PBEsol gives In$_{3}$S$_{4}$ [#227] (at the r2SCAN equilibrium geometry) a product ρλ of resistivity and mean free path (constant mean free path) of 23.6 ×10⁻¹⁶ Ω m².
harmonic transition-state theory on rev-vdW-DF2 predicts that the reaction CpH* → (Cp)* + H* on Al-terminated Al3Ta(110) (remark: this method missed its lab check on barriers) has a log10 of the forward rate constant in s⁻¹ (200 °C) of 9.0, a log10 of the forward rate constant in s⁻¹ (300 °C) of 9.8, a log10 of the forward rate constant in s⁻¹ (400 °C) of 10.4 and a log10 of the reaction probability per collision from the gas (300 °C) of -0.3.